DFT results

According to DFT-r2SCAN, an I(S) center (site 1 of 2) in Ba1 Cu2 Ge1 S4 in P3121 (site fraction 1/36) has a lattice constant a of 6.265 Å, a lattice constant c of 15.55 Å, a mean distance from the doped site to its 3 nearest neighbours of 2.742 Å and a change in volume per atom of 1.748 %.
At the DFT-r2SCAN level, a Sb(Se) center (site 1 of 2) in Ag2 B2 S1 Se3 in C2 (site fraction 1/12) shows a lattice constant a of 10.28 Å, a lattice constant b of 5.820 Å, a lattice constant c of 5.666 Å, a mean distance from the doped site to its 2 nearest neighbours of 2.287 Å and a change in volume per atom of 1.390 %.
According to r²SCAN+D3(BJ), Sb substituting for Sn in ZrSnS2Se2 in P-3m1 (1 in 4) has a lattice constant a of 3.737 Å, a lattice constant c of 12.05 Å, a mean distance from the doped site to its 6 nearest neighbours of 2.647 Å and a change in volume per atom of 0.620 %.
At the DFT-r2SCAN level, a S(Cl) center (site 2 of 2) in Ag1 Cl6 Na2 Pb1 in R3 (site fraction 1/24) shows a lattice constant a of 6.908 Å, a lattice constant c of 18.79 Å, a mean distance from the doped site to its 4 nearest neighbours of 2.696 Å and a change in volume per atom of -0.381 %.
According to DFT-r2SCAN, W substituting for Mo in TaNbMoCr in F-43m (1 in 8) has a lattice constant a of 6.314 Å, a mean distance from the doped site to its 8 nearest neighbours of 2.742 Å and a change in volume per atom of 0.104 %.
According to DFT-HSE06, a Cl(F) center (6-fold site) in K2NiF4-type K2ZnF4 (site fraction 1/20) has a lattice constant a of 4.189 Å, a lattice constant c of 13.12 Å, a mean distance from the doped site to its 2 nearest neighbours of 2.361 Å and a change in volume per atom of 4.791 %.
According to r²SCAN+rVV10, a P(Se) center (site 4 of 4) in Re1 Se8 W3 in Imm2 (site fraction 1/16) has a lattice constant a of 3.300 Å, a lattice constant b of 26.14 Å, a lattice constant c of 5.690 Å, a mean distance from the doped site to its 3 nearest neighbours of 2.421 Å and a change in volume per atom of -0.717 %.
At the DFT-r2SCAN level, a Hf(Ca) center in Ca6 Se8 Y1 in I4/mmm (site fraction 1/12) shows a lattice constant a of 8.287 Å, a lattice constant c of 11.81 Å, a mean distance from the doped site to its 6 nearest neighbours of 2.729 Å and a change in volume per atom of -2.025 %.
At the DFT-r2SCAN level, As substituting for Te (site 1 of 2) in Pb5S2Te3 in C2/m (1 in 9) shows a lattice constant a of 7.640 Å, a lattice constant b of 4.453 Å, a lattice constant c of 18.28 Å, a mean distance from the doped site to its 6 nearest neighbours of 2.995 Å and a change in volume per atom of -1.873 %.
According to DFT-r2SCAN, a S(F) center in Cl2 Cu1 F1 Rb1 in I4/mcm (site fraction 1/6) has a lattice constant a of 7.485 Å, a lattice constant c of 7.895 Å, a mean distance from the doped site to its 2 nearest neighbours of 2.231 Å and a change in volume per atom of 2.502 %.
According to DFT-r2SCAN, Ni1 O3 Sr1 in R-3m has a lattice constant a of 5.371 Å, a lattice constant c of 6.580 Å, a density of 5.889 g/cm³, a mean distance to the nearest neighbour of 2.056 Å and a mean distance from Ni to its 6 nearest neighbours of 1.899 Å.
At the DFT-r2SCAN level, a Ga(In) center (site 1 of 2) in In3 Ni1 Sc4 in P4/mmm (site fraction 1/12) shows a lattice constant a of 3.198 Å, a lattice constant c of 15.98 Å, a mean distance from the doped site to its 12 nearest neighbours of 3.114 Å and a change in volume per atom of -1.050 %.